Calculated properties

formula; case; functional; remark; result
OH-terminated amorphous InGaZnO4 (6.9 OH nm⁻²); "reaction O-H* + Ru(tmm)(CO)3 → O-Ru(CO)3(tmm·H)* (Ru(tmm)(CO)3 = tricarbonyl(trimethylenemethane)ruthenium) at a full inhibitor layer of (dimethylamino)trimethylsilane (bound by SiMe3(NMe2) + H* → SiC3H9* + C2H7N; 3.4 per nm²), 1.16 nm² cell"; rev-vdW-DF2//r2SCAN+rVV10; "not checked against measurements; a surface atom is drawn up, over an unknown barrier; from a constrained structure, not a true saddle; one patch of a glass that a learned potential made; the slab has a lower form"; "transition-state level, with the zero of energy at the separated reactants 2.96 eV; barrier height measured from the adsorbed state 3.33 eV; ΔETS = ETS(with inhibitor) − ETS(without inhibitor), best site on each surface 2.57 eV"
OH-terminated amorphous HfO2 (6.7 OH nm⁻²); "reaction [CH3O3S]* + Hf(NMe2)4 → NMe2* + [CH3O3S]Hf(NMe2)3* (Hf(NMe2)4 = tetrakis(dimethylamido)hafnium) at a full inhibitor layer of methanesulfonic acid (bound by MeSO3H + OH* → CH3SO3* + H2O; 4.2 per nm²), less one molecule per cell,, 1.19 nm² cell"; HSE06-D3(BJ)//r2SCAN+rVV10; "not checked against measurements; from a constrained structure, not a true saddle; one patch of a glass that a learned potential made; the reference layer relaxed to a lower form"; "transition-state level, with the zero of energy at the separated reactants -0.16 eV; barrier height measured from the adsorbed state 0.87 eV"
amorphous SiOCN containing 11 atomic percent hydrogen (modeled as Si40O40N18C10H14); reaction Si-C + NH3 → Si-NH2 + H-C of one molecule with one Si-C bond, mean over 3 typical bonds; PBE0-D3(BJ) on r2SCAN+rVV10 geometries; "barely checked against measurements; the glass is a bond-switching model; probably about 0.2 eV too low, to judge by coupled cluster on molecules"; transition state energy ETS (referenced to the free gas and pristine glass) 2.23 eV
bare (100) face of TiN; "reaction [C5H7O2]* + Ru(C6H6)(chd) → [C5H7O2]Ru(C6H6)* + chd (Ru(C6H6)(chd) = (benzene)(1,3-cyclohexadiene)ruthenium) at a full inhibitor layer of acetylacetone (enol) (bound by Hacac → C5H7O2* + ½ H2; 3.4 per nm²), less one molecule per cell,, 1.78 nm² cell"; optB88-vdW//r2SCAN+rVV10; "not checked against measurements; a higher saddle may lie on the way; from a constrained structure, not a true saddle"; transition-state level, with the zero of energy at the separated reactants 2.25 eV
clean Ru(0001) surface; "reaction [CH3O3S]* + Ru(tmm)(CO)3 → [CH3O3S]Ru(tmm)(CO)2* + CO (Ru(tmm)(CO)3 = tricarbonyl(trimethylenemethane)ruthenium) at a full inhibitor layer of methanesulfonic acid (bound by MeSO3H → CH3SO3* + ½ H2; 5.7 per nm²), less one molecule per cell,, 1.57 nm² cell"; optB88-vdW//r2SCAN+rVV10; not checked against measurements; "transition-state level, with the zero of energy at the separated reactants 0.59 eV; barrier height measured from the adsorbed state 1.38 eV; reaction energy from the separated reactants to the adsorbed products 0.05 eV; energy of the separated products relative to the separated reactants 0.51 eV"
amorphous Al2O3 with 7.2 OH per nm²; "reaction [C6H6N]* + MoOF4 → F* + [C6H6N]MoOF3 at a full inhibitor layer of aniline (bound by aniline + OH* → C6H6N* + H2O; 4.5 per nm²), less one molecule per cell,, 1.11 nm² cell"; optB88-vdW//r2SCAN+rVV10; "not checked against measurements; from a constrained structure, not a true saddle; one patch of a glass that a learned potential made; the slab has a lower form"; "transition-state level, with the zero of energy at the separated reactants -0.29 eV; barrier height measured from the adsorbed state 0.91 eV"
OH-terminated amorphous SiO2 (4.1 OH nm⁻²); "reaction [C4H11O2Si]* + Mo(CO)6 → [C4H11O2Si]Mo(CO)5* + CO at a full inhibitor layer of butyltrihydroxysilane (bound by Si(nBu)(OH)3 + H* → SiC4H11O2* + H2O; 2.8 per nm²), 1.45 nm² cell"; r2SCAN+rVV10; "not checked against measurements; an unconfirmed saddle; one patch of a glass that a learned potential made; the slab has a lower form"; "transition-state level, with the zero of energy at the separated reactants 0.70 eV; barrier height measured from the adsorbed state 1.37 eV"
AlOF in the amorphous phase; ligand transfer F* + AlCl(CH3)2 → CH3* + AlFCl(CH3), which hands CH3 to a top Al atom (originally bonded to 4 F and 2 O), 1.39 nm² cell; rev-vdW-DF2//r2SCAN+rVV10; "r2SCAN+rVV10 missed its lab check on barriers; a higher saddle may lie on the way; a lower path may exist; one site of one small amorphous model; the barrier may be largely the molecule's release from another site; the starting site has a lower form"; "relative energy of the transition state, with the separated reactants as zero 0.54 eV; reverse barrier from the adsorbed products 2.04 eV; Ea,overall (largest rise from any state to a later one, incl. desorption) 2.20 eV"